Relaxed structures from a DFT study of La on Al's site near the interface of amorphous Al2O3 on amorphous InGa3Zn2O8

They can include metastable forms and reference structures, such as a clean host or a free molecule. Learned potentials proposed many of the starting structures, and made any amorphous part.

A periodic cell (Al51Ga30In10LaO158Zn20), relaxed in HSE06:
270
Lattice="11 0 0 0 11 0 0 0 25.3497" pbc="T T T"
Ga 8.374 3.943 0.222
O 7.866 9.383 0.215
O 0.278 9.918 0.268
In 2.522 3.916 0.415
Zn 7.542 0.333 0.69
Zn 3.595 0.714 0.69
O 5.596 7.205 0.654
Ga 5.538 5.261 0.944
Ga 9.584 9.109 0.916
Ga 3.434 7.351 0.991
O 3.681 5.484 1.121
O 8.953 5.509 1.126
O 5.773 3.218 1.193
O 1.512 7.738 1.19
In 10.985 6.204 1.261
O 9.005 2.882 1.6
O 2.961 2.33 1.688
Zn 10.948 2.893 1.68
O 3.277 10.136 1.731
O 0.341 1.001 1.751
Zn 1.426 9.751 1.89
O 8.979 10.577 2.115
O 6.268 0.388 2.168
O 9.866 7.828 2.314
O 0.757 4.496 2.358
Ga 6.041 2.13 2.606
Zn 8.293 6.446 2.732
O 3.937 7.838 2.743
O 5.984 5.548 2.771
O 7.234 8.035 3.04
Ga 10.264 0.413 3.154
Zn 8.709 3.713 3.274
Ga 5.613 7.318 3.326
Ga 3.843 9.906 3.441
In 7.271 10.035 3.424
Ga 2.822 2.056 3.476
O 0.366 9.872 3.594
O 4.651 2.571 3.847
O 7.291 2.495 3.896
Zn 4.745 4.608 3.874
O 0.913 6.746 3.883
Ga 10.701 8.117 3.942
O 2.868 0.383 4.125
Ga 1.272 4.828 4.103
Zn 2.767 7.171 4.249
O 10.012 1.878 4.301
O 8.687 5.296 4.277
O 5.417 9.767 4.355
O 1.785 2.992 4.617
O 3.1 5.273 4.645
O 8.612 10.72 4.878
O 2.948 8.937 4.988
O 5.179 7.242 5.146
Zn 1.607 10.377 5.122
Ga 8.287 1.565 5.172
Ga 5.443 2.496 5.561
O 5.88 4.294 5.586
O 10.008 8.065 5.61
O 0.502 4.728 5.829
Ga 4.606 8.858 5.934
Zn 10.647 2.953 5.967
O 6.62 1.191 6.069
In 7.766 5.047 6.156
O 8.685 2.934 6.447
Zn 4.763 5.868 6.373
Zn 10.715 6.373 6.543
In 2.367 3.867 6.621
In 9.078 9.613 6.63
O 4.028 2.49 6.743
O 0.567 10.357 6.686
O 4.522 10.455 6.931
O 7.074 9.196 7.185
Ga 6.284 10.838 7.321
O 9.127 5.826 7.425
O 0.884 2.562 7.548
O 1.25 7.121 7.476
O 6.278 6.03 7.627
O 3.607 5.138 7.72
O 4.193 8.068 7.738
Zn 1.393 0.707 7.796
Ga 0.826 8.823 7.766
O 8.858 0.313 7.939
Ga 4.427 1.934 8.44
In 7.995 2.231 8.398
O 10.069 8.983 8.48
Zn 2.849 6.762 8.639
Ga 3.833 9.816 8.608
O 6.11 1.172 8.652
In 6.146 7.842 8.742
O 3.133 0.741 8.825
Ga 5.426 4.859 8.921
O 2.022 9.536 8.902
O 7.089 4.008 9.076
Zn 8.772 5.094 9.144
O 9.555 3.213 9.412
Ga 0.349 2.822 9.492
O 4.513 3.309 9.638
O 5.451 9.713 9.572
Ga 9.624 10.894 9.619
O 0.249 0.877 9.685
O 1.75 4.067 9.689
Ga 9.448 7.95 9.874
O 4.878 6.317 9.967
O 7.724 7.413 9.994
Zn 1.956 0.074 10.336
O 9.978 6.256 10.315
O 8.236 0.934 10.436
Zn 6.312 0.219 10.509
O 2.079 7.008 10.524
Ga 3.099 3.387 10.8
O 9.808 9.498 10.95
In 0.757 5.479 10.982
O 2.993 9.796 11.296
O 2.47 1.759 11.433
O 0.043 3.444 11.462
In 9.084 2.496 11.574
Zn 7.946 6.328 11.708
Ga 4.514 6.326 11.771
Ga 2.198 8.286 11.851
O 5.317 0.965 12.015
O 3.607 4.661 12.049
O 8.411 4.457 12.332
O 6.153 6.781 12.472
Zn 3.805 10.969 12.552
Ga 9.865 9.115 12.771
Ga 1.313 1.469 12.86
O 3.555 7.5 12.903
O 8.523 7.863 12.931
O 10.475 1.398 12.973
O 0.657 5.867 13.023
O 0.67 8.469 13.009
O 8.015 1.635 13.298
Ga 6.207 1.771 13.365
O 5.964 3.597 13.616
Ga 6.771 8.18 13.569
O 2.109 10.976 13.553
Zn 4.021 4.03 13.798
La 10.808 3.959 13.797
O 6.512 9.969 13.805
Al 7.587 4.262 13.881
O 1.752 2.79 14.005
Al 0.724 7.123 14.206
O 9.708 10.068 14.344
Ga 9.382 0.974 14.538
Al 3.772 7.515 14.723
O 7.478 5.796 14.785
O 8.825 3.588 14.914
O 4.236 5.725 14.988
O 5.57 1.361 15.116
O 5.757 7.659 15.132
O 3.416 9.26 15.138
O 2.122 6.828 15.199
Al 2.073 10.454 15.222
O 10.302 7.238 15.27
Al 6.503 10.824 15.317
O 3.43 3.459 15.635
Al 5.87 5.882 15.688
O 10.57 2.002 15.802
Al 1.672 2.584 15.84
Al 9.974 9.007 15.794
O 8.08 0.391 15.949
Al 2.646 5.199 15.896
Al 8.713 6.533 15.897
O 1.035 4.327 15.995
O 0.666 9.658 16.049
O 2.346 0.966 16.073
Al 4.913 2.683 16.215
O 8.322 8.295 16.154
O 5.897 4.178 16.458
Al 9.543 3.329 16.558
O 5.783 9.828 16.554
Al 6.633 8.271 16.83
Al 4.133 9.323 16.78
O 8.983 5.099 16.971
O 4.219 7.634 17.135
O 6.82 6.425 17.192
O 7.981 2.769 17.32
Al 7.315 4.405 17.476
Al 7.99 1.066 17.606
O 2.743 5.35 17.644
O 2.923 10.179 17.601
O 4.454 1.913 17.693
O 1.662 2.567 17.808
Al 1.171 9.606 17.807
Al 2.786 1.009 17.939
O 10.37 3.424 18.211
Al 1.298 4.365 18.222
Al 2.996 7.001 18.212
O 1.522 7.941 18.232
O 10.352 9.101 18.25
O 6.594 0.484 18.453
O 9.5 0.77 18.475
O 0.202 5.723 18.524
O 1.019 0.22 18.611
Al 0.053 1.801 18.571
O 6.951 8.533 18.558
Al 9.577 5.054 18.962
Al 7.354 6.838 19.015
Al 10.873 7.426 18.969
O 9.105 6.852 19.078
O 7.558 4.839 19.158
Al 5.242 1.493 19.261
Al 9.598 10.245 19.404
O 4.75 9.354 19.642
Al 6.464 9.974 19.599
O 3.494 0.908 19.686
O 3.545 6.819 19.85
O 1.943 4.291 20.055
O 6.058 2.895 20.151
O 6.039 6.459 20.155
O 0.577 1.902 20.28
O 8.116 10.161 20.289
Al 1.098 0.161 20.511
Al 6.213 4.699 20.564
Al 4.969 7.846 20.644
O 2.176 9.734 20.613
O 5.788 0.454 20.725
O 9.888 4.705 20.684
O 0.312 7.451 20.686
Al 3.848 10.447 20.719
Al 3.02 5.49 20.844
O 10.562 10.341 20.832
Al 1.406 3.066 21.233
O 4.45 4.586 21.39
O 6.375 8.745 21.436
Al 6.672 1.825 21.508
Al 0.165 5.809 21.564
Al 1.825 8.148 21.557
O 3.695 8.267 21.907
Al 7.75 9.639 21.936
O 8.347 2.368 21.979
O 7.276 4.883 22.048
O 1.92 6.258 21.982
Al 8.959 4.224 22.144
O 1.114 0.415 22.307
O 2.771 2.467 22.252
O 0.526 4.008 22.404
O 3.986 10.951 22.515
Al 10.741 10.2 22.631
Al 4.219 3.388 22.667
O 9.881 6.032 22.782
O 9.21 9.074 22.755
O 7.224 0.138 22.895
O 5.715 2.467 22.864
Al 2.572 0.856 23.071
O 0.91 8.829 23.052
O 5.106 6.442 23.348
Al 6.661 5.789 23.444
Al 8.553 1.424 23.487
Al 4.292 7.941 23.5
Al 5.47 10.852 23.514
Al 9.351 7.48 23.555
O 10.039 0.515 23.895
O 9.331 3.757 23.935
O 7.664 7.143 24.006
Al 0.093 3.993 24.075
O 5.499 9.169 24.086
O 4.104 3.503 24.421
O 2.969 8.047 24.648
O 2.155 0.593 24.721
Al 5.763 2.615 24.776
O 6.699 4.62 24.831
Al 1.132 8.404 24.796
O 5.178 0.884 24.911
O 7.585 1.955 24.882
O 0.967 5.176 25.023
O 10.351 7.717 24.998
Al 6.663 8.218 25.04
O 0.571 2.624 25.082
Al 0.444 0.783 25.236

A periodic cell (Al51Ga30In10LaO158Zn20), relaxed in HSE06:
270
Lattice="11 0 0 0 11 0 0 0 25.3497" pbc="T T T"
Ga 8.348 3.898 0.221
O 7.865 9.362 0.215
O 0.298 9.915 0.274
In 2.533 3.897 0.407
Zn 7.489 0.291 0.616
Zn 3.606 0.676 0.697
O 5.601 7.199 0.653
Ga 5.54 5.252 0.937
Ga 9.602 9.102 0.892
O 8.984 5.475 1.032
Ga 3.474 7.354 0.988
O 3.688 5.475 1.102
O 5.798 3.19 1.185
In 0.008 6.201 1.218
O 1.539 7.73 1.174
O 9.025 2.829 1.563
O 0.385 1.001 1.745
O 2.995 2.308 1.684
Zn 10.966 2.885 1.662
O 3.324 10.079 1.723
Zn 1.469 9.713 1.883
O 9.015 10.542 2.112
O 6.287 0.333 2.153
O 0.769 4.494 2.315
O 9.886 7.801 2.278
Ga 6.022 2.071 2.581
Zn 8.311 6.401 2.631
O 5.992 5.513 2.766
O 3.974 7.795 2.774
Ga 10.316 0.379 3.123
O 7.269 7.968 3.053
Zn 8.729 3.592 3.256
Ga 5.645 7.272 3.386
Ga 3.888 9.844 3.441
In 7.324 9.978 3.387
Ga 2.827 2.012 3.468
O 0.418 9.854 3.585
O 4.662 2.52 3.847
O 7.27 2.41 3.891
Zn 4.751 4.561 3.86
O 0.956 6.752 3.865
Ga 10.726 8.105 3.901
O 2.907 0.333 4.105
Ga 1.269 4.83 4.053
O 8.742 5.234 4.143
O 10.005 1.832 4.263
Zn 2.804 7.14 4.301
O 5.478 9.699 4.335
O 1.75 2.958 4.569
O 3.099 5.223 4.593
O 8.621 10.652 4.901
O 3.038 8.898 5.03
Ga 8.292 1.482 5.138
Zn 1.673 10.321 5.136
O 5.265 7.166 5.227
Ga 5.507 2.435 5.539
O 5.93 4.255 5.545
O 10.043 8.066 5.563
O 0.48 4.737 5.767
Zn 10.699 2.924 5.906
Ga 4.734 8.843 5.949
In 7.826 5.024 5.986
O 6.693 1.175 6.186
O 8.7 2.943 6.321
In 2.372 3.873 6.532
Zn 4.845 5.756 6.463
Zn 10.777 6.411 6.506
In 9.052 9.523 6.645
O 4.061 2.506 6.689
O 0.666 10.356 6.714
O 4.595 10.448 6.935
O 7.046 9.087 7.14
O 9.07 5.956 7.252
O 0.942 2.569 7.484
O 1.272 7.154 7.512
Ga 6.343 10.77 7.529
O 3.492 5.159 7.645
Zn 1.412 0.734 7.815
O 6.335 5.787 7.764
O 4.268 8.059 7.79
Ga 0.877 8.862 7.832
O 8.701 0.218 8.049
In 7.997 2.24 8.203
Ga 4.418 1.99 8.39
O 10.1 8.963 8.424
Zn 2.893 6.752 8.599
Ga 3.881 9.825 8.598
O 6.126 1.314 8.673
In 6.177 7.765 8.728
O 3.179 0.748 8.807
O 9.612 3.31 8.943
Zn 8.895 5.243 8.982
O 2.091 9.502 9.025
Ga 5.626 4.799 9.203
Ga 0.32 2.832 9.441
O 5.625 9.847 9.42
O 7.286 3.979 9.536
O 0.269 0.89 9.621
Ga 9.588 0.056 9.741
O 4.526 3.325 9.651
O 1.755 4.036 9.75
Ga 9.477 7.999 9.84
O 7.791 7.322 9.928
O 4.969 6.303 10.013
O 10.19 6.347 10.086
Zn 2.128 0.131 10.395
Zn 6.305 0.392 10.52
O 8.233 1.147 10.508
O 2.404 6.991 10.655
Ga 3.107 3.359 10.851
In 0.857 5.548 10.911
O 9.693 9.553 10.924
In 8.632 3.116 11.06
O 10.699 3.508 11.187
O 2.373 1.781 11.448
O 3.224 9.843 11.365
Ga 4.245 6.43 11.74
Zn 7.643 6.473 11.723
Ga 2.247 8.425 11.907
O 5.424 1.005 12.11
O 3.584 4.662 12.063
O 8.233 4.707 12.315
O 5.9 7.005 12.416
Ga 9.783 9.106 12.739
O 0.578 8.36 12.837
O 0.759 5.657 12.945
O 8.318 7.984 12.912
Zn 4.238 10.569 12.898
Ga 1.471 1.217 12.998
O 10.624 1.158 13.032
O 3.406 7.54 13.079
Ga 6.253 1.882 13.456
La 10.792 3.647 13.503
O 8.108 2.238 13.607
Ga 6.581 8.211 13.636
O 5.924 3.668 13.674
O 2.321 10.772 13.654
Zn 4.012 4.103 13.841
O 6.112 10.014 13.849
Al 7.642 4.213 13.925
O 1.787 2.691 14.002
Al 0.747 6.985 14.04
O 9.618 10.012 14.328
Ga 9.436 0.946 14.536
O 7.268 5.733 14.822
O 9.21 4.426 14.914
Al 3.684 7.496 14.923
O 10.299 7.187 15.015
O 4.149 5.717 15.079
O 5.509 1.403 15.161
O 2 6.789 15.234
O 5.732 7.653 15.233
O 3.475 9.24 15.288
Al 2.116 10.376 15.373
Al 6.358 10.845 15.413
Al 8.839 6.255 15.604
O 10.463 2.098 15.698
O 3.329 3.474 15.681
Al 9.964 8.864 15.676
Al 1.607 2.586 15.832
Al 5.771 5.857 15.806
O 8.006 0.383 15.869
Al 2.487 5.165 15.92
O 0.861 4.272 15.958
O 2.224 0.962 16.103
O 8.383 8.085 16.106
O 0.602 9.589 16.066
Al 4.817 2.713 16.262
Al 9.768 3.612 16.502
O 5.826 4.145 16.572
O 5.799 9.762 16.656
Al 6.75 8.2 16.822
Al 4.149 9.258 16.982
O 8.107 2.883 17.058
O 8.977 5.243 17.122
O 4.035 7.538 17.107
O 6.661 6.383 17.327
Al 8.011 1.19 17.491
Al 7.327 4.443 17.478
O 2.829 10.168 17.576
O 4.363 1.878 17.701
O 2.597 5.299 17.665
O 1.599 2.566 17.829
Al 1.066 9.582 17.843
Al 2.699 1.004 17.957
Al 2.859 6.937 18.237
O 10.389 3.479 18.252
O 1.443 7.942 18.318
O 6.62 0.599 18.39
O 9.471 0.83 18.434
Al 1.218 4.344 18.358
O 10.3 9.106 18.356
O 0.958 0.218 18.627
Al 0.013 1.823 18.598
O 0.166 5.753 18.644
O 7.006 8.54 18.553
Al 9.521 5.092 19.028
Al 7.322 6.832 19.048
Al 10.79 7.452 19.084
Al 5.206 1.501 19.243
O 7.556 4.757 19.201
O 9.049 6.858 19.283
Al 9.56 10.321 19.409
O 4.715 9.328 19.506
Al 6.457 9.987 19.535
O 3.417 0.898 19.693
O 3.52 6.782 19.837
O 1.947 4.272 20.104
O 6.026 2.838 20.196
O 6.016 6.423 20.178
O 0.552 1.908 20.3
O 8.075 10.258 20.281
Al 1.091 0.162 20.516
O 5.7 0.391 20.644
Al 6.206 4.649 20.567
Al 4.949 7.831 20.578
O 2.163 9.726 20.621
O 9.9 4.679 20.728
Al 3.856 10.434 20.683
O 0.268 7.455 20.791
O 10.527 10.386 20.846
Al 3.025 5.48 20.881
Al 1.419 3.032 21.263
O 6.351 8.763 21.339
O 4.449 4.566 21.411
Al 6.668 1.699 21.533
Al 0.169 5.781 21.614
Al 1.811 8.151 21.571
O 8.338 2.359 21.933
O 3.707 8.263 21.868
Al 7.716 9.656 21.903
O 1.929 6.263 22.009
Al 8.923 4.186 22.115
O 7.263 4.863 22.06
O 1.103 0.422 22.315
O 2.785 2.432 22.262
O 0.571 4.001 22.424
O 3.982 10.92 22.506
Al 10.715 10.213 22.631
Al 4.23 3.351 22.665
O 9.178 9.071 22.742
O 7.144 0.156 22.806
O 5.708 2.417 22.867
O 9.884 5.949 22.87
Al 2.577 0.822 23.065
O 0.91 8.856 23.06
Al 6.648 5.78 23.437
O 5.094 6.43 23.363
Al 8.699 1.651 23.528
Al 9.348 7.465 23.539
Al 4.293 7.936 23.469
Al 5.462 10.836 23.5
O 10.05 0.541 23.916
O 9.336 3.569 23.899
O 7.659 7.134 23.986
Al 0.096 3.985 24.07
O 5.514 9.149 24.053
O 4.115 3.475 24.422
O 2.987 8.056 24.636
O 2.178 0.57 24.722
Al 5.755 2.578 24.767
O 6.706 4.614 24.827
Al 1.153 8.414 24.786
O 5.199 0.84 24.928
O 7.572 1.952 24.873
O 0.978 5.168 25.003
O 10.36 7.727 24.974
Al 6.662 8.202 25.022
O 0.604 2.621 25.077
Al 0.471 0.773 25.236

A periodic cell (Al51Ga30In10LaO158Zn20, charge -1, net moment 1 μB), relaxed in HSE06:
270
Lattice="11 0 0 0 11 0 0 0 25.3497" pbc="T T T"
Ga 8.351 3.915 0.219
O 7.879 9.363 0.194
O 0.304 9.912 0.258
In 2.531 3.9 0.413
Zn 7.548 0.305 0.633
O 5.596 7.195 0.624
Zn 3.605 0.68 0.705
Ga 5.538 5.249 0.934
Ga 9.609 9.097 0.883
O 8.991 5.491 1.012
Ga 3.477 7.359 0.983
O 3.688 5.48 1.092
O 5.796 3.192 1.178
In 0.019 6.201 1.228
O 1.543 7.733 1.162
O 9.035 2.838 1.543
O 0.388 0.992 1.734
O 2.997 2.31 1.684
Zn 10.975 2.877 1.67
O 3.329 10.073 1.713
Zn 1.471 9.718 1.878
O 6.297 0.339 2.132
O 9.021 10.55 2.085
O 0.79 4.488 2.305
O 9.892 7.805 2.27
Ga 6.027 2.073 2.578
Zn 8.312 6.405 2.624
O 5.997 5.521 2.754
O 3.98 7.798 2.764
O 7.264 7.982 3.008
Ga 10.319 0.371 3.122
Zn 8.762 3.58 3.262
Ga 5.651 7.279 3.38
Ga 3.888 9.846 3.437
In 7.328 9.988 3.384
Ga 2.835 2.021 3.474
O 0.424 9.851 3.575
O 4.67 2.518 3.847
O 0.972 6.756 3.829
O 7.286 2.411 3.868
Zn 4.767 4.564 3.866
Ga 10.734 8.101 3.898
O 2.899 0.334 4.088
Ga 1.285 4.836 4.051
O 8.755 5.242 4.121
O 10.014 1.853 4.223
Zn 2.815 7.149 4.308
O 5.483 9.714 4.324
O 1.754 2.968 4.567
O 3.111 5.234 4.59
O 8.652 10.661 4.874
O 3.055 8.908 5.025
Ga 8.303 1.49 5.125
Zn 1.679 10.321 5.141
O 5.274 7.181 5.214
O 5.933 4.261 5.535
Ga 5.504 2.44 5.554
O 10.049 8.064 5.556
O 0.497 4.756 5.763
Zn 10.718 2.933 5.89
In 7.841 5.03 5.973
Ga 4.763 8.863 5.953
O 6.71 1.189 6.185
O 8.728 2.959 6.283
Zn 4.859 5.773 6.453
Zn 10.784 6.419 6.522
In 2.378 3.891 6.552
In 9.05 9.524 6.641
O 4.051 2.508 6.691
O 0.669 10.356 6.714
O 4.615 10.47 6.935
O 7.033 9.083 7.109
O 9.072 5.975 7.248
O 0.938 2.583 7.481
O 1.288 7.158 7.514
Ga 6.369 10.777 7.555
O 3.525 5.165 7.66
Zn 1.4 0.744 7.813
O 6.337 5.813 7.758
O 4.268 8.075 7.776
Ga 0.878 8.864 7.842
O 8.653 0.215 8.063
In 7.974 2.271 8.156
Ga 4.413 1.99 8.396
O 10.097 8.958 8.419
Zn 2.911 6.767 8.606
Ga 3.883 9.838 8.589
O 6.12 1.323 8.687
In 6.179 7.776 8.726
O 3.167 0.749 8.808
O 9.591 3.321 8.934
Zn 8.855 5.273 8.977
O 2.097 9.495 9.035
Ga 5.588 4.811 9.174
Ga 0.303 2.84 9.428
O 5.629 9.851 9.421
O 7.262 4.013 9.532
O 0.254 0.896 9.616
O 4.514 3.324 9.661
O 1.748 4.035 9.75
Ga 9.562 0.072 9.758
Ga 9.476 8.005 9.845
O 7.787 7.326 9.94
O 4.944 6.318 10.004
O 10.179 6.348 10.094
Zn 2.109 0.128 10.39
Zn 6.313 0.401 10.53
O 8.223 1.139 10.564
O 2.399 6.992 10.673
Ga 3.095 3.355 10.855
In 0.848 5.549 10.907
O 9.699 9.553 10.935
In 8.608 3.14 11.016
O 10.686 3.507 11.178
O 3.21 9.848 11.379
O 2.366 1.774 11.462
Ga 4.233 6.43 11.735
Zn 7.643 6.458 11.725
Ga 2.239 8.427 11.916
O 5.418 1.006 12.127
O 3.575 4.661 12.07
O 8.236 4.694 12.34
O 5.895 6.988 12.423
Ga 9.775 9.101 12.743
O 8.315 7.97 12.931
O 0.576 8.356 12.861
Zn 4.23 10.581 12.891
O 10.617 1.147 13.05
Ga 1.464 1.212 13.004
O 0.749 5.643 12.951
O 3.404 7.54 13.088
Ga 6.255 1.874 13.471
La 10.766 3.632 13.477
Ga 6.573 8.205 13.633
O 8.102 2.232 13.682
O 5.921 3.658 13.698
O 2.319 10.773 13.669
Zn 4.014 4.103 13.839
Al 7.645 4.193 13.945
O 6.111 10.007 13.861
O 1.758 2.69 14.016
Al 0.742 6.971 14.044
O 9.61 10.005 14.337
Ga 9.431 0.94 14.551
O 7.267 5.708 14.85
O 9.226 4.43 14.924
Al 3.679 7.486 14.921
O 10.301 7.178 15.029
O 4.146 5.708 15.09
O 5.505 1.393 15.179
O 1.996 6.771 15.239
O 5.732 7.643 15.239
O 3.461 9.225 15.303
Al 2.11 10.368 15.379
Al 6.357 10.836 15.422
Al 8.841 6.245 15.609
O 10.473 2.089 15.72
O 3.318 3.464 15.681
Al 9.959 8.855 15.675
Al 1.579 2.571 15.838
Al 5.766 5.849 15.817
O 8.006 0.363 15.889
Al 2.487 5.151 15.927
O 0.852 4.266 16.011
O 2.217 0.953 16.115
O 8.383 8.074 16.117
O 0.596 9.584 16.076
Al 4.807 2.706 16.267
Al 9.78 3.614 16.505
O 5.814 4.137 16.594
O 5.792 9.753 16.663
Al 6.746 8.191 16.822
Al 4.143 9.249 16.989
O 8.11 2.879 17.057
O 8.976 5.239 17.132
O 4.041 7.53 17.121
O 6.657 6.377 17.337
Al 8.008 1.187 17.496
Al 7.326 4.436 17.48
O 2.826 10.161 17.59
O 4.354 1.873 17.71
O 2.605 5.291 17.672
O 1.594 2.554 17.842
Al 1.063 9.576 17.85
Al 2.693 0.998 17.962
Al 2.858 6.93 18.24
O 10.383 3.474 18.263
Al 1.209 4.34 18.338
O 1.442 7.934 18.319
O 6.616 0.596 18.393
O 9.466 0.828 18.444
O 10.299 9.1 18.369
O 0.951 0.211 18.634
Al 0.009 1.819 18.605
O 0.162 5.75 18.639
O 7.006 8.535 18.554
Al 9.519 5.085 19.029
Al 7.32 6.828 19.049
Al 10.787 7.445 19.085
Al 5.201 1.494 19.247
O 7.555 4.747 19.204
O 9.046 6.851 19.291
Al 9.559 10.319 19.415
O 4.713 9.32 19.507
Al 6.455 9.982 19.534
O 3.408 0.89 19.701
O 3.516 6.78 19.842
O 1.938 4.272 20.1
O 6.026 2.828 20.197
O 6.012 6.415 20.175
O 0.548 1.902 20.307
O 8.072 10.255 20.283
Al 1.092 0.157 20.519
O 5.694 0.382 20.642
Al 6.204 4.64 20.564
Al 4.949 7.824 20.58
O 2.158 9.717 20.616
O 9.902 4.673 20.727
Al 3.853 10.422 20.686
O 0.269 7.446 20.791
Al 3.021 5.473 20.878
O 10.525 10.386 20.851
Al 1.418 3.031 21.259
O 6.354 8.752 21.334
O 4.445 4.556 21.4
Al 6.667 1.688 21.537
Al 0.171 5.774 21.613
Al 1.811 8.146 21.57
O 8.338 2.356 21.931
O 3.708 8.27 21.865
Al 7.712 9.652 21.904
O 1.931 6.26 22.009
Al 8.921 4.187 22.111
O 7.262 4.861 22.056
O 1.109 0.415 22.317
O 2.785 2.431 22.259
O 0.575 4.002 22.423
O 3.981 10.916 22.504
Al 10.715 10.211 22.634
Al 4.229 3.352 22.664
O 9.177 9.069 22.739
O 7.13 0.151 22.796
O 5.708 2.421 22.863
O 9.88 5.946 22.863
Al 2.581 0.823 23.066
O 0.909 8.851 23.054
O 5.091 6.426 23.328
Al 6.646 5.781 23.431
Al 8.713 1.672 23.533
Al 9.348 7.463 23.537
Al 4.297 7.934 23.464
Al 5.457 10.835 23.505
O 10.051 0.545 23.911
O 9.339 3.567 23.891
O 7.657 7.135 23.975
O 5.517 9.147 24.048
Al 0.101 3.986 24.071
O 4.114 3.482 24.418
O 2.989 8.054 24.625
O 2.181 0.572 24.721
Al 5.753 2.576 24.765
O 6.709 4.617 24.818
Al 1.155 8.41 24.78
O 5.179 0.849 24.916
O 7.571 1.948 24.865
O 0.979 5.172 24.998
O 10.365 7.723 24.965
Al 6.669 8.207 25.02
O 0.606 2.62 25.071
Al 0.476 0.772 25.234
